Calculated properties

Q: What does rev-vdW-DF2 give for WNbS2Se2 [#156]?
A: The enthalpy of formation is -0.88 eV per atom.

Q: What does SevenNet-l3i5 (machine-learned potential) give for TaRuBa2O6 [#225]?
A: The incompressibility is 168 GPa.

Q: What does PET-OMat-S (machine-learned potential) give for Cd5Sn [R32] (-1% biaxial strain in the (0001) plane)?
A: The cell volume per atom is 24.0 Å3/atom.

Task: estimate the DFT-PBE result for an ultrathin sheet of SnSSe (uniaxially strained in-plane by +1.5%, normal to a shortest lattice vector).
Answer: computed VBM–CBM gap 0.76 eV